CaRuCu [Imma, #74] | DFT-r2SCAN | nearest-neighbour Ru–Ru distance: 2.47 Å | first-neighbor distance r(Ru–Cu): 2.66 Å | first-neighbor distance r(Ca–Cu): 2.96 Å
Ca2PtO4 [Cmmm, #65] | DFT-r2SCAN | first-neighbor distance r(Pt–O): 2.06 Å | first-neighbor distance r(Ca–O): 2.34 Å
Cs2TlIrF6 [Fm-3m] | DFT-r2SCAN | first-neighbor distance r(Ir–F): 2.02 Å | first-neighbor distance r(Tl–F): 2.62 Å | first-neighbor distance r(Cs–F): 3.30 Å
Ba9In4N [I4/m, #87] | DFT-r2SCAN | first-neighbor distance r(Ba–N): 2.67 Å | first-neighbor distance r(Ba–In): 3.59 Å
TlGa2NpBr6 [P2_1/c, #14] | r²SCAN+U | first-neighbor distance r(Ga–Br): 2.85 Å | first-neighbor distance r(Np–Br): 2.91 Å | first-neighbor distance r(Tl–Br): 3.26 Å
Sr2ZrPt4Ga3 [P-4m2, #115] | DFT-r2SCAN | first-neighbor distance r(Pt–Ga): 2.54 Å | first-neighbor distance r(Zr–Pt): 2.69 Å | first-neighbor distance r(Sr–Ga): 3.28 Å
MnNi12Zn3 [P4/mmm, #123] | DFT-r2SCAN | nearest-neighbour Ni–Ni distance: 2.49 Å | first-neighbor distance r(Ni–Zn): 2.49 Å | first-neighbor distance r(Mn–Ni): 2.50 Å
Ba3Pd2Ga2 [Immm, #71] | DFT-r2SCAN | nearest-neighbour Ga–Ga distance: 2.52 Å | first-neighbor distance r(Pd–Ga): 2.58 Å | first-neighbor distance r(Ba–Pd): 3.26 Å
HfZr2Ni2Pd2P4 [Pm, #6] | DFT-r2SCAN | first-neighbor distance r(Ni–P): 2.28 Å | first-neighbor distance r(Pd–P): 2.40 Å | first-neighbor distance r(Zr–P): 2.53 Å | first-neighbor distance r(Hf–P): 2.62 Å
KOsOBr4 [C2/m, #12] | r²SCAN+rVV10 | first-neighbor distance r(Os–O): 1.88 Å | first-neighbor distance r(Os–Br): 2.49 Å | first-neighbor distance r(K–Br): 3.25 Å
Rh5Sn2Ge [Pbam, #55] | DFT-r2SCAN | first-neighbor distance r(Rh–Ge): 2.49 Å | first-neighbor distance r(Rh–Sn): 2.65 Å
C5H5AgClN5O4 [P-1, #2] | r²SCAN+rVV10 | first-neighbor distance r(N–H): 1.01 Å | first-neighbor distance r(C–H): 1.08 Å | first-neighbor distance r(C–N): 1.32 Å | nearest-neighbour N–N distance: 1.37 Å | first-neighbor distance r(O–Cl): 1.44 Å | first-neighbor distance r(Ag–N): 2.12 Å
Sn5Sb4Se [I4/mmm, #139] | r²SCAN+rVV10 | first-neighbor distance r(Sn–Se): 3.00 Å | first-neighbor distance r(Sn–Sb): 3.02 Å
Mg3Ru2PtSn3 [P-62m, #189] | DFT-r2SCAN | first-neighbor distance r(Mg–Pt): 2.63 Å | first-neighbor distance r(Mg–Ru): 2.74 Å | first-neighbor distance r(Ru–Sn): 2.85 Å
NaCaYCdF8 [I-4m2, #119] | DFT-r2SCAN | first-neighbor distance r(Y–F): 2.28 Å | first-neighbor distance r(Cd–F): 2.34 Å | first-neighbor distance r(Ca–F): 2.35 Å | first-neighbor distance r(Na–F): 2.39 Å
Ba8As5F [I-4, #82] | r²SCAN+rVV10 | first-neighbor distance r(Ba–F): 3.16 Å | first-neighbor distance r(Ba–As): 3.19 Å
ZrPd2Al5 [I4/mmm] | DFT-r2SCAN | first-neighbor distance r(Pd–Al): 2.52 Å | first-neighbor distance r(Zr–Al): 2.90 Å
La5CoGa [C2/c] | DFT-r2SCAN | first-neighbor distance r(La–Co): 2.46 Å | first-neighbor distance r(La–Ga): 3.10 Å
C16H18O8Zn [C2] | r²SCAN+rVV10 | first-neighbor distance r(H–O): 0.98 Å | first-neighbor distance r(H–C): 1.08 Å | first-neighbor distance r(C–O): 1.26 Å | first-neighbor distance r(Zn–O): 1.99 Å
Sc11Co4Ga9 [Cmmm] | DFT-r2SCAN | first-neighbor distance r(Sc–Co): 2.51 Å | first-neighbor distance r(Co–Ga): 2.63 Å | first-neighbor distance r(Sc–Ga): 2.83 Å
AsS5Cl [P1, #1] | r²SCAN+rVV10 | nearest-neighbour S–S distance: 2.04 Å | first-neighbor distance r(As–Cl): 2.21 Å
PtBi2Se [R-3m, #166] | r²SCAN+rVV10 | first-neighbor distance r(Pt–Bi): 2.81 Å | first-neighbor distance r(Bi–Se): 3.06 Å
Ba2GdO4 [I4/mmm, #139] | DFT-r2SCAN | first-neighbor distance r(Gd–O): 2.20 Å | first-neighbor distance r(Ba–O): 2.52 Å
Cs2Hg3Br8 [C2/m, #12] | r²SCAN+rVV10 | first-neighbor distance r(Hg–Br): 2.47 Å | first-neighbor distance r(Cs–Br): 3.57 Å
C21H14F2O2 [P-1, #2] | r²SCAN+rVV10 | first-neighbor distance r(C–H): 1.08 Å | first-neighbor distance r(C–O): 1.24 Å | first-neighbor distance r(C–F): 1.34 Å | nearest-neighbour C–C distance: 1.35 Å
Sr3Mg4Ag4 [Immm, #71] | DFT-r2SCAN | first-neighbor distance r(Mg–Ag): 2.85 Å | first-neighbor distance r(Sr–Ag): 3.33 Å
Zr2Ag3Al2 [Cmmm, #65] | DFT-r2SCAN | nearest-neighbour Al–Al distance: 2.58 Å | first-neighbor distance r(Ag–Al): 2.72 Å | nearest-neighbour Ag–Ag distance: 2.78 Å | first-neighbor distance r(Zr–Al): 2.87 Å
C5H6ClN3O2 [P-1] | r²SCAN+rVV10 | first-neighbor distance r(C–H): 1.09 Å | first-neighbor distance r(O–N): 1.24 Å | first-neighbor distance r(C–N): 1.31 Å | first-neighbor distance r(C–Cl): 1.68 Å
BaZn2Sn2 [I4/mmm] | DFT-r2SCAN | first-neighbor distance r(Zn–Sn): 2.76 Å | first-neighbor distance r(Ba–Zn): 3.70 Å
Sr2Pd2Pt2P3 [I-4m2, #119] | DFT-r2SCAN | first-neighbor distance r(Pt–P): 2.35 Å | first-neighbor distance r(Pd–P): 2.52 Å | first-neighbor distance r(Sr–P): 3.14 Å
YScMo2 [P4mm, #99] | DFT-r2SCAN | nearest-neighbour Mo–Mo distance: 2.67 Å | first-neighbor distance r(Sc–Mo): 2.89 Å | first-neighbor distance r(Y–Mo): 3.08 Å
CuNiCo4S8 [F-43m, #216] | DFT-r2SCAN | first-neighbor distance r(Ni–S): 2.19 Å | first-neighbor distance r(Co–S): 2.23 Å | first-neighbor distance r(Cu–S): 2.23 Å